Simulation summary

At the r²SCAN level, a Mn interstitial defect (Mnᵢ) in Si1 Ti1 (space group Pnma) shows a Bader charge on Mn of -0.74 e, a magnetic moment on the Mn atom of 0 μB, a V_rel of 15.1 Å3, a minimum Mn-Ti distance of 2.26 angstrom and a minimum Mn-Si distance of 2.28 angstrom. According to r2SCAN+rVV10, one Mn atom adsorbed on 6% biaxially tensile-strained free-standing pristine monolayer 1H-WSe₂ (relaxed adsorption geometry) has a Bader charge of Mn of 0.72 e, a shortest Mn-Se distance of 2.66 angstrom and a shortest Mn-W distance of 3.23 angstrom.